First-principles data

calcium palladium germanide Ca2Pd3Ge (R-3m), (0001) face, top layer Ge, then Ca and, on the other side, top layer Ca, then 3 Pd by r²SCAN → mean surface excess energy per unit area 1.05 J/m², mean tensile surface stress τ (in-plane average) 2.3 N/m